First-principles data

Formula; Symmetry; System; Method; Remark; Result
UPdIn; P-62m, no. 189; substitutional Ni on the Pd site (next to 6 In and 3 U), x_Ni = 11.1%; optPBE-vdW; -; "density of states within about 0.4 eV of the Fermi level 2.012 states/eV per atom; spin polarisation near the Fermi level 69.97 %; net spin moment of the cell 20.92 μB; largest spin moment on one atom 2.201 μB"
Ba₂Pd₄SbBi₃; C222, no. 21; -; DFT (r2SCAN); -; density of states within about 0.4 eV of the Fermi level 0.492 states/eV per atom
Sn₅Te₆; C2/m, no. 12; (110)-oriented surface, 12.4 Å thick layer; v2-sregTM; -; density of states within about 0.2 eV of the Fermi level 0.477 states/eV per atom
CrRh₄; I4/m, no. 87; (110)-oriented surface, 12.6 Å thick layer; BLYP; -; "density of states within about 0.2 eV of the Fermi level 1.279 states/eV per atom; spin polarisation near the Fermi level 17.88 %; largest spin moment on one atom 2.120 μB"
VMo₄Si₃; I4/mcm, no. 140; (101)-oriented surface, 10.7 Å thick layer; r2SCAN+SOC; -; density of states within about 0.2 eV of the Fermi level 0.765 states/eV per atom
CoCu₂Al₄; R-3m, no. 166; (11-20)-oriented surface, 5.5 Å thick layer; DFT (r2SCAN); -; work function 4.26 eV
Y₈Pt₃PSe₄; R-3m, no. 166; neutral vacancy on the Se sublattice (site 2 of 2), cell size N_atoms = 32; r2SCAN-L; -; density of states within about 0.4 eV of the Fermi level 0.699 states/eV per atom
Cd₂Zn₂S₃Se; P2, no. 3; substitutional Sb on the Se site, substitution level 1/4; RS-DDH; -; "calculated gap between filled and empty levels 0.871 eV; net spin moment of the cell 1 μB; largest spin moment on one atom 0.259 μB"
Hf₅CrN₆; P2/m, no. 10; neutral native N interstitial, cell size N_atoms = 24; HISS; doubtful: the result may have an error that comes from the set-up or the analysis; largest spin moment on one atom 2.277 μB
Sc₃ZnAl₂; P4/mmm, no. 123; substitutional Li on the Zn site, substitution level 1/4; DFT (PBEsol); -; substitution energy 0.83 eV
SrCa₂Te₃; Immm, no. 71; (010)-oriented surface, 12.8 Å thick layer; DFT (PBEsol); -; surface energy 0.33 J/m²
iron(II) niobate (FeNb₂O₆); C2/m, no. 12; (001)-oriented surface, 11.9 Å thick layer; HISS; -; net magnetic moment 0.44 μB per atom